1. clean W(110), O atom (in C5O5W; bonded to C; one of 3 alike) of the adsorbed product of the step W(CO)6 → W(CO)5* + CO*, coverage 0.88 per nm²: RPBE ΔSCF on r2SCAN+rVV10 geometries (remark: its lab check passed, but had no case like this; the product may have lower forms) core-level O 1s binding energy (from the Fermi level, calibrated to one measured line) 532.31 eV
2. Cl-terminated Si(100)-(2×1), one Cl per dimer atom, etch step (*Si)GeCl3 → *SiCl + GeCl2(g) (GeCl2 leaving; once the site has reacted with 2 Cl2; Ge in place of the reacting Si atom), 1.18 nm² cell: transition-state theory on HSE06-D3(BJ)//r2SCAN+rVV10 (remark: r2SCAN+rVV10 missed its lab check on barriers; includes the strain of a crowded layer) log10 of the rate constant of crossing the barrier in s⁻¹ (from an intermediate, 25 °C) 9.1, log10 of the rate constant of crossing the barrier in s⁻¹ (from an intermediate, 250 °C) 10.7, log10 of the rate constant of crossing the barrier in s⁻¹ (from an intermediate, 600 °C) 11.5
3. low-quartz SiO2 (0001) surface covered with geminal silanols at 9.7 OH groups per nm², etch step (*O)2SiF2 + SF4(g) → (*O)SiF3 + *OSF3 (SF4 breaking the Si-O back bond), 1.44 nm² cell: transition-state theory on HSE06-D3(BJ)//r2SCAN+rVV10 (remark: r2SCAN+rVV10 missed its lab check on barriers) log10 of the rate of crossing the barrier in s⁻¹ (from the gas at 1 Torr, per free site, 25 °C) -35.4, log10 of the rate of crossing the barrier in s⁻¹ (from the gas at 1 Torr, per free site, 250 °C) -20.3, log10 of the rate of crossing the barrier in s⁻¹ (from the gas at 1 Torr, per free site, 600 °C) -12.1, log10 of the rate constant of crossing the barrier in s⁻¹ (from the adsorbed state, 25 °C) -31.6, log10 of the rate constant of crossing the barrier in s⁻¹ (from the adsorbed state, 250 °C) -13.4, log10 of the rate constant of crossing the barrier in s⁻¹ (from the adsorbed state, 600 °C) -3.7
4. PtO + O channel of gas-phase PtO2 dissociation: PBE0-D3(BJ)//ωB97X-D3(BJ) (remark: not checked against measurements) bond dissociation energy at 0 K 4.47 eV
5. gaseous RhClBr⁻, triplet, anion of: bromochlororhodium: ωB97M-V//ωB97X-D3(BJ) (remark: the singlet is spin-contaminated, so the true gap is probably about twice this) electronic energy of the singlet relative to the triplet 0.41 eV
6. amorphous HfF4 model, reaction Hf* + pyridine(g) → Hf(py)* (py = pyridine) at a top Hf atom (originally bonded to 6 F), 1.39 nm² cell: HSE06-D3(BJ)//r2SCAN+rVV10 (remark: not checked against measurements; one site of one small amorphous model) reaction energy of the ligand's uptake -1.77 eV
7. HCl/Mo(110), clean surface, coverage 0.89 per nm², intact: RPA@PBEsol//r2SCAN+rVV10 (remark: not checked against measurements; at best metastable, as a reacted form is lower in r2SCAN+rVV10) adsorption energy (negative if bound) -0.23 eV
8. amorphous phase of In-Ga-Zn-O with 3:1:1 cation stoichiometry, Ga atom (bonded to 4 O; 3.81 Å from the defect) at interstitial H (charge -1; as a hydroxyl; nearest metals Zn at 2.3 Å, Zn at 2.5 Å, In at 2.5 Å, In at 2.8 Å and Ga at 3.0 Å): DFT-r2SCAN (remark: such values missed their lab check; a learned potential made the glass; metals trap two of the electrons, and in HSE06 such forms are almost never as stable as charge +1; includes a lasting rearrangement of the glass) quadrupole coupling C_Q of ⁷¹Ga -9.9 MHz, field-gradient asymmetry η 0.51
9. indium gallium zinc oxide (space group R3m), indium-site tantalum (TaIn), ordered model, charge +2, no free-carrier scattering, averaged over directions: r2SCAN + T-matrix and Boltzmann transport (remark: this method missed its lab check on dopants that give free carriers; the defect's scattering is probably a little low; the real, disordered material conducts heat much less well) lattice thermal conductivity at 300 K (1e17 defects/cm³) 24.8 W/(m K), lattice thermal conductivity at 300 K (1e18 defects/cm³) 24.7 W/(m K), lattice thermal conductivity at 300 K (1e19 defects/cm³) 24.0 W/(m K), lattice thermal conductivity at 300 K (1e20 defects/cm³) 20.1 W/(m K), lattice thermal conductivity at 300 K (1e21 defects/cm³) 12.3 W/(m K)
10. reaction Ru(Cp)* → Ru(cyclo[CCHCHCHCH])* + H* on Al-terminated RuAl(100): optB88-vdW//rev-vdW-DF2 (remark: the same calculation in rev-vdW-DF2 missed its lab check) activation barrier from the adsorbed reactant 2.35 eV
11. Cu (space group Fm-3m), W-F pair (W on Cu's site and F on Cu's site), 108-site supercell, 4.59 Å apart, on lattice sites 4.37 Å apart, sharing no host neighbours: DFT-r2SCAN (remark: this method missed its lab check on indium's pairs in Cu and Ag) binding energy (positive if they attract) 0.072 eV
12. Ti(OMe)4 adsorbed on β-Si3N4(0001) with 6.0 NH2 and 6.0 NH per nm², coverage 0.67 per nm², intact: ωB97M-V//r2SCAN+rVV10 (remark: not checked against measurements; counts from the monomer, though the vapour can be largely dimers) adsorption energy (negative if bound) -1.00 eV
13. gas-phase reaction Zn(iBu)Cl → ZnCl + iBu: a collision-limit estimate on ωB97M(2)//PBE0-D3(BJ) (remark: not checked against measurements) log10 of an upper bound on the high-pressure rate constant in s⁻¹ (200 °C) -14.8, log10 of an upper bound on the high-pressure rate constant in s⁻¹ (300 °C) -8.8, log10 of an upper bound on the high-pressure rate constant in s⁻¹ (400 °C) -4.6
14. anosovite-type tantalum(V) nitride, tantalum-site sodium (NaTa), on the 4c site with 6 N neighbours at a mean 2.08 Å: DD-RSH-CAM (remark: this charge state isn't settled) distance from the Na atom to its nearest neighbour, N (charge 0) 2.19 Å, displacement of the Na atom from the lattice site (charge 0) 0.10 Å, distance from the Na atom to its nearest neighbour, N (charge -4) 2.18 Å, displacement of the Na atom from the lattice site (charge -4) 0.01 Å
15. wurtzite Ga0.75Sc0.25N with In on 8.33% of the cation sites, stress-free, one quasi-random Ga32Sc12In4N48 cell: DFT-PBEsol (remark: not checked against measurements) static permittivity perpendicular to c (at fixed strain) 11.19, static permittivity along c (at fixed strain) 13.44
16. a-HfO2 functionalized with OH at 6.7 groups/nm², surface Hf atom (bonded to 7 O, and to O of the adsorbate; 3.7 Å below the adsorbate-free surface's top heavy atom) beside reacted HCOOH (split into CHO2 (on Hf) and H (on O)), coverage 0.84 per nm²: PBEsol ΔSCF on r2SCAN+rVV10 geometries (remark: its lab check passed, but had no case like this; one small patch, and a learned potential made the glass; its calibration, in a metal, may not carry over; other products may be lower; less sure for a transition metal in a compound) core-level Hf 4f7/2 binding energy (from the vacuum level of the adsorbate-free surface, calibrated to one measured line) 20.58 eV
17. 4H-silicon carbide (space group P63mc), carbon-site boron (BC), 4H polytype, quasi-cubic (k) C site, neutral, 1 unpaired electron, 1e20 defects/cm³, averaged over directions: HSE06 (partly with r2SCAN force constants) + T-matrix and Boltzmann transport (remark: the same calculation in r2SCAN missed its lab check; leaves out scattering by the defect's spin or reorientation; rough, as its electronic state depends on the k-points; the force constants are rough) lattice thermal conductivity at 200 K 270 W/(m K), lattice thermal conductivity at 400 K 136 W/(m K), lattice thermal conductivity at 600 K 95.9 W/(m K)
18. amorphous-phase ZrSiO4, reaction Si-O + H2O → Si-OH + H-O of one molecule with one Si-O bond, at one 1.62 Å bond picked for a low product, with the attacked Si bonded to 4 O, and the leaving O to 1 Si and 2 Zr at angles of 90° and 171° to the bond: PBE0-D3(BJ) on r2SCAN+rVV10 geometries (remark: barely checked against measurements; a learned potential made the glass; other bonds change too; probably about 0.2 eV too low, to judge by coupled cluster on molecules; the search is unsure in glasses with a metal; includes the molecule's move from another atom, where it may react more easily; the attacked bond doesn't fully break; a higher saddle may lie on the way) activation barrier (from the molecule's lowest state beside the bond) 1.02 eV
19. Be-doped tetragonal (P42/nmc) ZrO2 with Be on 9.38% of cation sites and compensating vacancies on 4.69% of O sites, stress-free, one quasi-random Zr29Be3O61 cell: DFT (LDA) (remark: the same calculation in r2SCAN+rVV10 missed its lab check; a more distorted form of the stress-free polar phase is lower; the tetragonal cell is distorted, and is tetragonal only on average) energy relative to the polar Pca21 phase -114.3 meV per formula unit
20. the gas-phase dissociative ionization e⁻ + In(O2CH)3 → In(O2CH)2⁺ + O2CH + 2 e⁻: B2GP-PLYP-D3(BJ)//ωB97X-D3(BJ) (remark: not checked against measurements) thermochemical threshold energy at 0 K 11.78 eV
21. amorphous In-Ga-Zn oxide (In:Ga:Zn = 3:2:1), In atom (neighbours O at 2.01, 2.05, 2.10, 2.15, 2.40 and 2.63 Å; nearest metal Ga at 2.94 Å; 3.39 Å from the defect) at interstitial H (charge +1; as a hydroxyl; nearest metals Zn at 2.4 Å, Ga at 2.5 Å, In at 2.6 Å, In at 2.9 Å and Ga at 3.0 Å): LAK ΔSCF on r2SCAN geometries (remark: not checked against measurements; a learned potential made the glass; without the cell's charged background, about 0.2 eV higher per unit of positive charge) core-level In 3d binding-energy shift (relative to its element's mean in the defect-free film) 0.16 eV
22. Ga-Zn-O in the amorphous phase (Ga:Zn at. ratio 1:1), Zn atom (neighbours O at 1.85, 1.97 and 1.97 Å; nearest metal Ga at 2.71 Å; 2.04 Å from the defect) at an O vacancy (charge +1; the missing O was bonded to 1 Ga and 2 Zn; nearest metals Ga at 1.7 Å, Zn at 2.0 Å, Zn at 2.1 Å, Zn at 2.9 Å and Zn at 3.8 Å): LAK on r2SCAN geometries (remark: a learned potential made the glass; this form is never the stable one in HSE06) net s spin on the atom (in its PAW sphere) 0.004 electrons, net p spin on the atom (in its PAW sphere) 0.014 electrons, net d spin on the atom (in its PAW sphere) 0.014 electrons
23. gas-phase dissociation SiH3(SMe) → SiH3 + SMe: r2SCAN-D4//ωB97X-D3(BJ) (remark: not checked against measurements) bond dissociation energy at 0 K 3.38 eV
24. pristine NiAl(110), surface Ni atom (bonded to H, 6 Al and 4 Ni, and to Si of the adsorbate; level with the adsorbate-free surface's top heavy atom; one of 2 alike) beside intact adsorbed SiH3(NEt2), coverage 1.08 per nm²: PBEsol ΔSCF on r2SCAN+rVV10 geometries (remark: its lab check passed, but had no case like this) core-level Ni 2p3/2 binding energy (from the Fermi level, calibrated to one measured line) 853.36 eV, core-level Ni 2p3/2 binding-energy shift (relative to the substrate's own line) 0.49 eV